We ran r2SCAN on Zn at the coincidence interface of Rh(111) with Al-terminated α-Al2O3(0001) (most stable site, one solute atom per 0.75 nm², matched at 3:1 surface cells, rotated by 30°, Al2O3 strained by -2.2% and -2.2%) (remark: an idealized interface, with no sites tried inside the Al2O3; the host has moments that may be an artifact) and found that its shortest Zn-Rh distance from the solute is 2.65 Å, its Bader charge of the Zn solute is 0.55 e and its Voronoi volume of the Zn solute is 13.5 Å³.
We ran r2SCAN on Zn at the Rh(111)/3C-SiC(111) coincidence interface with Si-terminated SiC (site of lowest segregation energy, one solute atom per 0.75 nm², near-coincidence match of 4:3 surface cells, in-plane rotation 30°, misfit accommodated by straining SiC 0.7% and 0.7%) (remark: an idealized interface, with no sites tried inside the SiC) and found that its shortest Zn-Rh distance from the solute is 2.62 Å, its shortest Zn-C distance from the solute is 2.84 Å, its shortest Zn-Si distance from the solute is 2.92 Å, its Bader charge of the Zn solute is 0.51 e and its Voronoi volume of the Zn solute is 14.2 Å³.